gas-phase dissociative ionization e⁻ + TaF4(OiPr) → TaF3(OiPr)⁺ + F + 2 e⁻ by ωB97M-V//ωB97X-D3(BJ) (remark: not checked against measurements) → thermochemical threshold energy at 0 K 12.48 eV
SiH3⁻ formation from Rh(SiH3)(CO)4 by gas-phase DEA with loss of neutral Rh(CO)4 by PBE0-D3(BJ)//ωB97X-D3(BJ) (remark: not checked against measurements) → thermochemical threshold energy at 0 K 1.27 eV
dissociative electron attachment to gas-phase CF3CH=CF2 forming CF3CCF2⁻ + H, parent molecule: 1,1,3,3,3-pentafluoropropene by PBE0-D3(BJ)//ωB97X-D3(BJ) (remark: not checked against measurements) → thermochemical threshold energy at 0 K 2.08 eV
dissociative electron ionisation of an isolated HCOOH molecule giving neutral HOCH, O⁺ and 2 outgoing electrons, parent molecule: formic acid by ωB97M-V//ωB97X-D3(BJ) → thermochemical threshold energy at 0 K 21.30 eV
gas-phase electron–SnH3(SH) collision process yielding the SnH2(SH)⁺ fragment ion, a neutral H atom and 2 free electrons by B2GP-PLYP-D3(BJ)//ωB97X-D3(BJ) (remark: not checked against measurements) → thermochemical threshold energy at 0 K 10.26 eV
electron-attachment-induced fragmentation of vapor-phase PFCl into PCl⁻ and neutral F by r2SCAN-D4//ωB97X-D3(BJ) (remark: not checked against measurements) → thermochemical threshold energy at 0 K 3.78 eV
dissociative electron ionisation of an isolated OsF4 molecule giving neutral OsF3, F⁺ and 2 outgoing electrons by PBE0-D3(BJ)//ωB97X-D3(BJ) (remark: not checked against measurements; a ground state's spin is unsure) → thermochemical threshold energy at 0 K 21.74 eV
dissociative attachment process e + SbO2Br → O⁻ + SbOBr in the gas phase by PBE0-D3(BJ)//ωB97X-D3(BJ) (remark: not checked against measurements) → thermochemical threshold energy at 0 K 0.77 eV
dissociative electron ionisation of an isolated WCl2Br2 molecule giving neutral WClBr2, Cl⁺ and 2 outgoing electrons by PBE0-D3(BJ)//ωB97X-D3(BJ) (remark: not checked against measurements) → thermochemical threshold energy at 0 K 16.86 eV
gas-phase dissociative ionization e⁻ + RhMe(CO)2 → RhMe(CO)⁺ + CO + 2 e⁻ by B2GP-PLYP-D3(BJ)//ωB97X-D3(BJ) (remark: not checked against measurements) → thermochemical threshold energy at 0 K 9.58 eV
reaction CH2FCH=CH2(g) + e⁻ → CH2FCCH2⁺(g) + H⁻(g) + e⁻, parent molecule: 3-fluoropropene by B2GP-PLYP-D3(BJ)//ωB97X-D3(BJ) (remark: not checked against measurements) → thermochemical threshold energy at 0 K 12.13 eV
gas-phase dissociative electron attachment e⁻ + Ir(EtCp)(CO)2 → Ir(CO)2⁻ + EtCp by PBE0-D3(BJ)//ωB97X-D3(BJ) (remark: not checked against measurements) → thermochemical threshold energy at 0 K 2.11 eV
electron-attachment-induced OH loss from gas-phase InH2(OH) giving InH2⁻ by PBE0-D3(BJ)//ωB97X-D3(BJ) (remark: not checked against measurements) → thermochemical threshold energy at 0 K 2.46 eV
gas-phase dissociative ionization e⁻ + EtCHO → C2H5⁺ + HCO + 2 e⁻, parent molecule: propanal by ωB97M-V//ωB97X-D3(BJ) → thermochemical threshold energy at 0 K 11.54 eV
dissociative electron ionisation of an isolated NbCl5(PH3) molecule giving neutral NbCl4(PH3), Cl⁺ and 2 outgoing electrons by PBE0-D3(BJ)//ωB97X-D3(BJ) (remark: not checked against measurements) → thermochemical threshold energy at 0 K 15.89 eV
gas-phase electron–IrOCl2 collision process yielding the IrCl2⁺ fragment ion, a neutral O atom and 2 free electrons by ωB97M-V//ωB97X-D3(BJ) (remark: not checked against measurements) → thermochemical threshold energy at 0 K 14.07 eV
electron-attachment-induced OH loss from gas-phase ZrCl(OH)3 giving ZrCl(OH)2⁻ by ωB97M-V//ωB97X-D3(BJ) (remark: not checked against measurements) → thermochemical threshold energy at 0 K 4.79 eV
electron-attachment-induced fragmentation of vapor-phase LaOBr into LaO⁻ and neutral Br by CCSD(T)//ωB97X-D3(BJ) (remark: not checked against measurements) → thermochemical threshold energy at 0 K 3.17 eV
electron-attachment-induced fragmentation of vapor-phase SiH2(OH)2 into SiH(OH)2⁻ and neutral H by r2SCAN-D4//ωB97X-D3(BJ) (remark: not checked against measurements) → thermochemical threshold energy at 0 K 2.89 eV
gas-phase dissociative ionization e⁻ + CpH → Cp⁺ + H + 2 e⁻, parent molecule: cyclopentadiene by ωB97M-V//ωB97X-D3(BJ) → thermochemical threshold energy at 0 K 11.75 eV
gas-phase dissociative electron attachment e⁻ + RhCp(NCMe) → Rh(NCMe)⁻ + Cp, NCMe: acetonitrile by PBE0-D3(BJ)//ωB97X-D3(BJ) (remark: not checked against measurements; a ground state's spin is unsure) → thermochemical threshold energy at 0 K 2.35 eV
gas-phase ion-pair formation e⁻ + Ir(acac)(chd) → Ir(acac)⁻ + chd⁺ + e⁻, acac: acetylacetonato, chd: 1,3-cyclohexadiene by B2GP-PLYP-D3(BJ)//ωB97X-D3(BJ) (remark: not checked against measurements; a ground state's spin is unsure) → thermochemical threshold energy at 0 K 11.98 eV
the gas-phase dissociative ionization e⁻ + SiCl2(NCO) → SiCl(NCO) + Cl⁺ + 2 e⁻ by r2SCAN-D4//ωB97X-D3(BJ) (remark: not checked against measurements) → thermochemical threshold energy at 0 K 16.20 eV
electron-attachment-induced GeH3 loss from gas-phase B(GeH3)Cl2 giving BCl2⁻ by CCSD(T)//ωB97X-D3(BJ) (remark: not checked against measurements) → thermochemical threshold energy at 0 K 2.05 eV